Formula, Space group, System, Theory, Remark, Result
m-ZrO2, -, "complex formed by a magnesium substitutional on zirconium and an yttrium substitutional on zirconium, charge 0, spin 1/2, about C1 symmetry, nucleus: Y with 7 O at 2.17 to 2.40 Å, part of the defect, 3.23 Å from the atom with the most spin", PBEsol on HSE06 geometries, -, net spin within the atom's Voronoi cell 0.004 electrons
"Ge(100)-(2×1), with one OH and one H on each dimer, and every OH on the same side of the row", -, "In atom (in C2H6In; bonded to 2 C, and to 2 O of the surface) of reacted InMe3 (split into C2H6In (on O) and CH3 (on Ge)), coverage 0.78 per nm²", HSE06 ΔSCF on r²SCAN+rVV10 geometries, not checked against measurements; other products may be lower, core-level shift (CLS) of In 3d5/2 relative to indium coordinated by 3 C in a free trimethylindium molecule -0.90 eV
"slab model of the tetragonal Hf0.5Zr0.5O2 (100) surface (P42/nmc, free-standing, 3 cation layers)", -, "indexed on a 3.6 × 3.6 × 5.2 Å cell, Hf and Zr in alternate planes, bare", r²SCAN+rVV10, "not checked against measurements; the film left that phase as it relaxed, and what it became depends on the search", CN_eff (cation layer 2 from the higher-E_vac side) 5.0; CN_eff (cation layer 3 from the higher-E_vac side) 4.4
o-HfO2, "Pca21, #29", "tungsten substitutional on hafnium, net spin 0 μB at charge -4 and 1 μB at charge -5", DD-r²SCAN, one charge is never the lowest (negative U); an unsure charge correction; such values missed their lab check, "Franck–Condon relaxation energy in charge state -4 after a vertical transition from charge state -5 1.05 eV; electron–phonon coupling strength (Huang–Rhys factor) in charge state -4, from the geometry of charge state -5 34; ħΩ (charge -4, -4/-5 configuration coordinate) 25 meV; Franck–Condon relaxation energy in charge state -5 after a vertical transition from charge state -4 0.93 eV; electron–phonon coupling strength (Huang–Rhys factor) in charge state -5, from the geometry of charge state -4 30; ħΩ (charge -5, -4/-5 configuration coordinate) 24 meV"
gaseous VF, -, name: vanadium monofluoride, G0W0@ωB97X-D3(BJ)//ωB97X-D3(BJ), not checked against measurements, "binding energy of occupied level 7 counted down from the HOMO, degenerate levels counted once 34.3 eV"
TiN(001)/amorphous Ta2O5/TiN(001), -, model's 8 Ta atoms bonded to five O and one N in the amorphous Ta2O5 in a stack, PBEsol on r²SCAN geometries, atoms' shifts narrowly missed their lab check; one small model of the interface; the shift's zero is unsure by a few tenths of an eV, mean tantalum 4f core-level binding-energy shift (initial state) from the average over the amorphous Ta2O5 region 3 to 5.5 Å from the metal -0.15 eV; minimum Ta 4f initial-state CLS with respect to the average line position 3–5.5 Å from the metal in a-Ta2O5 -0.42 eV; upper end of the range of initial-state Ta 4f XPS shifts relative to the mean line 3 to 5.5 Å away from the metal in amorphous Ta2O5 0.16 eV
adsorbed COOH on chd-precovered (1.9 nm⁻²) Ru(0001), -, "1.59 nm² cell, chd: 1,3-cyclohexadiene", rev-vdW-DF2, -, net QTAIM charge on the adsorbate -0.50 e; work-function difference between the surface with and without the adsorbate 0.14 eV; highest harmonic wavenumber of the adsorbate 3495 cm-1
β-Si3N4(0001) with surface densities of 6.0 nm⁻² for NH2 and 6.0 nm⁻² for NH, -, "band of the rock of NH2 bonded to Si (the highest in wavenumber of 3 such; one mode per cell) at the reacting site after the step N-H* + Hf(NMe2)4 → N-Hf(NMe2)3* + HNMe2, 1.5 nm² cell", DFT (PBEsol), not checked against measurements; the product may have lower forms, IR intensity per cell with the field normal to the surface 6.5 km/mol
SiO2 on Si(001), -, Si atom (bonded to 1 H at 1.51 Å and 3 Si at 2.32 to 2.35 Å; bonded to the added H; 2.2 Å into the Si from the interface) at In on Si's site with added H (charge 0; 3.2 Å into the Si from the interface) in a stack, PBEsol ΔSCF on HSE06 geometries, atoms' shifts narrowly missed their lab check; one small model of the interface; the frozen core made Si's shifts 12% too large in test molecules, ΔE_B(Si 2p) relative to the same atom in the defect-free system 0.29 eV; initial-state component of the Si 2p CLS vs. the same atom in the defect-free cell 0.19 eV; final-state component of the Si 2p CLS vs. the same atom in the defect-free cell 0.10 eV
bare MgO(100), -, "etch step CF3I(g) → CF3 (on 2 Mg and 1 O) + I (on 2 Mg), with the surface's Mg-O parted (CF3I breaking its C-I bond), 1.41 nm² cell", HSE06-D3(BJ)//r²SCAN+rVV10, not checked against measurements; a lower path may exist, "E_a (from the adsorbed state) 2.44 eV; E_TS (relative to separated reactants) 1.89 eV; ΔE‡_rev 3.75 eV; effective activation energy E_a,eff (greatest rise from any state to any later state) 2.44 eV"
monoclinic (P21/c) Hf0.5Zr0.5O2 with La on 9.38% of the cation sites and P on 9.38% of the cation sites, -, "stress-free, one quasi-random Hf13Zr13La3P3O64 cell", HSE06 hybrid DFT, not checked against measurements, ⟨ε_∞⟩ 4.15
"InP (110) surface, otherwise clean", -, "reaction C2H5* + H* → C2H6(g) (recombinative desorption) at two bonded surface atoms (In-C2H5 and P-H), 1.47 nm² cell", HSE06-D3(BJ)//r²SCAN+rVV10, not checked against measurements, ΔE_rxn (separated products) -0.04 eV; energy of reaction to the adsorbed products (desorption not included) -0.39 eV; desorption energy of the volatile product 0.36 eV